Calculated properties

At the DFT (PBEsol) level, V5Ru4Ir in P4/mmm, no. 123 shows a reflectance at 589 nm of 62.94 %, a refractive index at 589 nm of 4.566, an extinction coefficient at 589 nm of 4.279, a refractive index at 193 nm of 0.785 and an extinction coefficient at 193 nm of 2.745.